Task: estimate the HSE06 hybrid DFT result for CaMnSn [P4/nmm].
Answer: formation energy -0.5 eV per atom

Q: What does DFT (PBEsol) give for rhombohedral Rb4SnP2 [R-3m]?
A: The formation energy is -0.1 eV per atom.

Task: estimate the r2SCAN meta-GGA result for orthorhombic Ag3TaSe2Te2 [Cmm2].
Answer: formation energy -0.4 eV per atom

Q: What does BLYP give for tetragonal Sc2RuIn [P4/mmm]?
A: The formation energy is -0.6 eV per atom.

Task: estimate the DFT (PBEsol) result for hexagonal Sc3LiIn3Si2 [P-62m].
Answer: formation energy -0.5 eV per atom

Q: What does PET-OMat-S (machine-learned potential) give for monoclinic SrCaPb2TeSe2S [Pm]?
A: The formation energy is -1.2 eV per atom.

Task: estimate the BLYP result for orthorhombic PbTi2SnO6 [Amm2].
Answer: formation energy -2.5 eV per atom

Q: What does DFT (PBEsol) give for monoclinic Ba3In2As3P [C2]?
A: The formation energy is -0.9 eV per atom.

Task: estimate the vdW-DF-cx result for Ta2Mo3C2N3 [P-6m2].
Answer: formation energy -0.6 eV per atom

Q: What does PET-OMat-S (machine-learned potential) give for CaAgYZn [P4mm]?
A: The formation energy is -0.3 eV per atom.

Task: estimate the r2SCAN+rVV10 result for tetragonal NbNiCu2 [P4mm].
Answer: formation energy 0.0 eV per atom

Task: estimate the rev-vdW-DF2 result for monoclinic CaNi4S4O4 [C2/m] (remark: doubtful: it includes the strain energy of another functional's geometry).
Answer: formation energy -0.9 eV per atom

Task: estimate the DFT (PBEsol) result for AgAlGeS4 [I-4].
Answer: formation energy -0.6 eV per atom

Q: What does GAM give for tetragonal HfPt2Cu [P4/mmm]?
A: The formation energy is -0.6 eV per atom.

Q: What does TM give for cubic KTaF6 [Fm-3m]?
A: The formation energy is -3.2 eV per atom.

Task: estimate the HSE06 hybrid DFT result for tetragonal ZrPtO4 [I41md] (remark: doubtful: it includes the strain energy of another functional's geometry).
Answer: formation energy -2.0 eV per atom

Task: estimate the RPA@r2SCAN result for tetragonal KInS2 [I-4m2].
Answer: formation energy -1.2 eV per atom

Q: What does DFT-LDA give for In6As5Sb [P-4m2]?
A: The formation energy is -0.2 eV per atom.

Task: estimate the rSCAN result for cubic LuSeCl [F-43m].
Answer: formation energy -2.1 eV per atom

Q: What does BEEF-vdW give for hexagonal RbY2CsS4 [P-6m2]?
A: The formation energy is -2.0 eV per atom.

Q: What does r2SCAN meta-GGA give for In3GaAl2N6 [P3m1]?
A: The formation energy is -0.6 eV per atom.

Q: What does r2SCAN meta-GGA give for CoNi2Ga3 [P4/mmm]?
A: The formation energy is -0.3 eV per atom.

In the lab, Ba2SiO4 (Pnma) shows a formation enthalpy of -2287.8 kJ/mol (298 K).
Q: What does WC give for tetragonal Ba2SiO4 [I4/mmm] (remark: doubtful: it includes the strain energy of another functional's geometry)?
A: The formation energy is -2.8 eV per atom.

Task: estimate the DFT (PBEsol) result for tetragonal Nb8CuAg3 [I4mm].
Answer: formation energy 0.1 eV per atom

Task: estimate the r2SCAN meta-GGA result for orthorhombic BeHg2O3 [Imm2].
Answer: formation energy -1.0 eV per atom

Q: What does DFT (PBEsol) give for SnZn4Se2Te3 [R3m]?
A: The formation energy is -0.3 eV per atom.

Task: estimate the HSE06 hybrid DFT result for rhombohedral Ba4N2FI [R-3m].
Answer: formation energy -1.5 eV per atom

Q: What does DFT (PBEsol) give for hexagonal ScTaN2 [P63/mmc]?
A: The formation energy is -1.8 eV per atom.

Task: estimate the TM result for cubic ScIr2In [Fm-3m].
Answer: formation energy -0.6 eV per atom

Q: What does DFT-LDA give for orthorhombic Ti2Ni3Pd3 [C222]?
A: The formation energy is -0.5 eV per atom.

Task: estimate the r2SCAN meta-GGA result for tetragonal Ti5W [P4/mmm].
Answer: formation energy 0.1 eV per atom

Task: estimate the r2SCAN meta-GGA result for Sc4As3S [Cmmm].
Answer: formation energy -1.8 eV per atom